Simulation summary

At the HSE level, the (11-20) surface of PdNiAuIn2 (P3m1) (6.5 Å film) shows a work function of 4.40 eV.